[GGA-PBEsol] lead tin iodide PbSnI₄, isolated sheet: ionisation energy = 5.89 eV
[GGA-PBE] rhombohedral In₅NP₂As₂ (11-20) surface (No. 160), 6.2 Å film: ionisation energy = 4.93 eV
[GGA-PBE] gallium aluminum arsenide GaAl₂As₃, film, in (100) orientation,, about 10 Å thick ({110} on the underlying cubic axes), with P for the outermost As: ionisation energy = 5.32 eV
[HSE06 hybrid DFT] orthorhombic barium phosphide Ba₅P₄ (001) surface (No. 62), 8.4 Å film: ionisation energy = 2.45 eV
[r2SCAN meta-GGA] corundum-type In₂O₃ (0001) surface, 9.7 Å film: ionisation energy = 6.54 eV [observed: In2O3 (Ia-3): ionisation energy = 8.15 eV]
[HSE06 hybrid DFT] orthorhombic ordered Hf₀.₂₅Zr₀.₅Ti₀.₂₅S₂ (No. 38), isolated sheet, 1 layer (remark: doubtful): ionisation energy = 7.03 eV
[GGA-PBE] hexagonal-diamond Ge (P63/mmc), (10-11) surface, 14.0 Å film, hydrogen-capped: ionisation energy = 4.35 eV
[GGA-PBE] tetragonal CaHfO₂Te (100) surface (No. 107), 7.6 Å film: ionisation energy = 2.98 eV